First-principles data

| Crystal | Case | Theory | C<sub>Q</sub>(⁶⁹Ga) [MHz] | Quadrupolar asymmetry parameter η<sub>Q</sub> | Voronoi spin population of the atom [electrons] | s contribution to the site's PAW-sphere spin magnetisation [electrons] | PAW-sphere p spin population of the atom [electrons] | d-orbital spin population in the atom's PAW sphere [electrons] |
|---|---|---|---|---|---|---|---|---|
| gallium(III) nitride | gallium-site iron next to nitrogen-site phosphorus, charge 0, spin 5/2, about C3v symmetry, nucleus: Ga with 4 N at 1.93 to 1.96 Å, 2.94 Å from the atom with the most spin, mean of 3 alike | HSE06 | -6.73 | 0.21 | 0.007 | 0.002 | 0.002 | 0.004 |